Calculated properties

* PtNi3 (Pm-3m), with the lattice vectors of Ni3Fe: PBEsol average nearest-neighbour interatomic distance 2.466 Å, ⟨d⟩ from the Pt site to its 12 NNs 2.466 Å
* NbVAg2O6 (Fm-3m), with the lattice vectors of Na2VNbO6: PBEsol average nearest-neighbour interatomic distance 2.040 Å, ⟨d⟩ from the Ag site to its 12 NNs 2.707 Å
* CaHBr (P63/mmc), on the lattice of CaHI: PBE average nearest-neighbour interatomic distance 2.674 Å, ⟨d⟩ from the Br site to its 12 NNs 3.346 Å
* anatase-type SnO2, with the lattice vectors of ZrO2: LDA average nearest-neighbour interatomic distance 2.060 Å, ⟨d⟩ from the Sn site to its 6 NNs 2.077 Å
* SmRuSi (P4/nmm), +2.4% biaxial strain in the (001) plane, other dimensions held: PBEsol average nearest-neighbour interatomic distance 2.639 Å, minimum distance from Ru to its nearest neighbors 2.428 Å, maximum first-shell Ru–neighbour separation r_max 2.428 Å
* WC-type WN, with the lattice vectors of WC: PBE average nearest-neighbour interatomic distance 2.208 Å, ⟨d⟩ from the N site to its 6 NNs 2.208 Å
* cubic BAs (F-43m), [110]–[001] shear strain: +3.38%: PBEsol average nearest-neighbour interatomic distance 2.049 Å, minimum distance from B to its nearest neighbors 2.049 Å, maximum first-shell B–neighbour separation r_max 2.090 Å
* MoTaS2Se2, free-standing 2D crystal: PBEsol average nearest-neighbour interatomic distance 2.468 Å, z_max − z_min of the atomic positions 3.486 Å, unit cell dimension a 3.267 Å, b 5.658 Å, ⟨d⟩ from the Mo site to its 6 NNs 2.463 Å
* Cd3Pd (Pm-3m): PBE (remark: doubtful) average nearest-neighbour interatomic distance 3.013 Å, unit cell dimension a 4.262 Å, ⟨d⟩ from the Cd site to its 12 NNs 3.013 Å
* GaIrCu2 (Fm-3m), with the lattice vectors of Cu2CoGa: PBEsol average nearest-neighbour interatomic distance 2.471 Å, ⟨d⟩ from the Ir site to its 8 NNs 2.471 Å
* Al2InP3 (P3m1), with the lattice vectors of InAl2As3: LDA average nearest-neighbour interatomic distance 2.459 Å, ⟨d⟩ from the P site to its 4 NNs 2.502 Å
* Mo4AlS8 (F-43m), +1.5% biaxial strain in the (001) plane, other dimensions held: PBEsol average nearest-neighbour interatomic distance 2.320 Å, minimum distance from Al to its nearest neighbors 2.291 Å, maximum first-shell Al–neighbour separation r_max 2.291 Å
* ordered PbHf0.5Ti0.5O3 (I4/m), -2.25% biaxial strain parallel to (001), zero out-of-plane strain: PBE average nearest-neighbour interatomic distance 2.101 Å, minimum distance from Ti to its nearest neighbors 1.946 Å, maximum first-shell Ti–neighbour separation r_max 1.994 Å
* NbCuO3 (R-3c), +2% biaxial strain parallel to (0001), zero out-of-plane strain: PBE average nearest-neighbour interatomic distance 2.042 Å, minimum distance from O to its nearest neighbors 2.042 Å, maximum first-shell O–neighbour separation r_max 2.044 Å
* SnSi2Ge3 (Imm2), +2.4% biaxial strain parallel to (001), zero out-of-plane strain: PBE average nearest-neighbour interatomic distance 2.501 Å, minimum distance from Sn to its nearest neighbors 2.661 Å, maximum first-shell Sn–neighbour separation r_max 2.717 Å
* ordered In0.75Ga0.25Te0.25Se0.75 (Pm), -2.25% biaxial strain parallel to (001), zero out-of-plane strain: r2SCAN+D3(BJ) average nearest-neighbour interatomic distance 2.578 Å, minimum distance from Ga to its nearest neighbors 2.460 Å, maximum first-shell Ga–neighbour separation r_max 2.619 Å
* TiSiC2 (P63mc), with the lattice vectors of ZrSiC2: PBE average nearest-neighbour interatomic distance 2.028 Å, ⟨d⟩ from the Ti site to its 4 NNs 2.111 Å
* YScGaN3 (C2/m), on the lattice of YScAlN3: r2SCAN average nearest-neighbour interatomic distance 2.119 Å, ⟨d⟩ from the Ga site to its 6 NNs 2.212 Å
* InFe3O6 (R3), with the lattice vectors of Fe3GaO6: PBE average nearest-neighbour interatomic distance 1.921 Å, ⟨d⟩ from the In site to its 6 NNs 2.165 Å
* sylvanite (AgAuTe4), -4.5% biaxial strain parallel to (100), zero out-of-plane strain: PBEsol average nearest-neighbour interatomic distance 2.785 Å, minimum distance from Ag to its nearest neighbors 2.802 Å, maximum first-shell Ag–neighbour separation r_max 2.821 Å
* ordered Si0.5Ge0.5 (P3m1), +1.6% biaxial strain parallel to (0001), zero out-of-plane strain: PBE average nearest-neighbour interatomic distance 2.430 Å, minimum distance from Ge to its nearest neighbors 2.438 Å, maximum first-shell Ge–neighbour separation r_max 2.517 Å
* 15R-ZnS (R3m), [1-100]–[0001] shear strain: +3.38%: PBEsol average nearest-neighbour interatomic distance 2.316 Å, minimum distance from S to its nearest neighbors 2.314 Å, maximum first-shell S–neighbour separation r_max 2.329 Å
* InGaS2, sheet, -1.5% biaxial strain in its plane: PBEsol average nearest-neighbour interatomic distance 2.413 Å, z_max − z_min of the atomic positions 4.973 Å, minimum distance from S to its nearest neighbors 2.353 Å, maximum first-shell S–neighbour separation r_max 2.472 Å
* In3Ga2AlN6 (P3m1), +1.5% shear strain between [11-20] and [1-100]: PBEsol average nearest-neighbour interatomic distance 1.990 Å, minimum distance from N to its nearest neighbors 1.868 Å, maximum first-shell N–neighbour separation r_max 2.180 Å
* ZnFeSSe (Cm), with the lattice vectors of MnZnSSe: PBE average nearest-neighbour interatomic distance 2.399 Å, ⟨d⟩ from the Fe site to its 4 NNs 2.421 Å
* Al4GaInSb6 (P3m1), +1.6% biaxial strain parallel to (0001), zero out-of-plane strain: PBE average nearest-neighbour interatomic distance 2.723 Å, minimum distance from Sb to its nearest neighbors 2.700 Å, maximum first-shell Sb–neighbour separation r_max 2.877 Å
* FeSi-type RuSi (P213), +3% biaxial strain in the (001) plane, other dimensions held: PBEsol average nearest-neighbour interatomic distance 2.404 Å, minimum distance from Si to its nearest neighbors 2.404 Å, maximum first-shell Si–neighbour separation r_max 3.015 Å
* YMnBi2 (I4/mmm), +4.5% biaxial strain in the (100) plane, other dimensions held: PBE average nearest-neighbour interatomic distance 3.112 Å, minimum distance from Mn to its nearest neighbors 2.945 Å, maximum first-shell Mn–neighbour separation r_max 3.710 Å
* ordered PbSe0.4Te0.6 (C2/m), +1% biaxial strain parallel to (001), zero out-of-plane strain: PBEsol average nearest-neighbour interatomic distance 3.107 Å, minimum distance from Te to its nearest neighbors 3.173 Å, maximum first-shell Te–neighbour separation r_max 3.284 Å
* NaBiSe2 (P4/mmm), on the lattice of NaBiS2: r2SCAN average nearest-neighbour interatomic distance 2.762 Å, ⟨d⟩ from the Se site to its 6 NNs 2.835 Å
* Cu2NiSn (Amm2), +2.25% uniaxial strain along [100], other dimensions held: PBEsol average nearest-neighbour interatomic distance 2.573 Å, minimum distance from Cu to its nearest neighbors 2.518 Å, maximum first-shell Cu–neighbour separation r_max 2.912 Å
* Ti3Lu4O12 (R-3), with the lattice vectors of La4Ti3O12: PBE average nearest-neighbour interatomic distance 2.080 Å, mean first-shell distance ⟨R⟩ for the Lu site 2.490 Å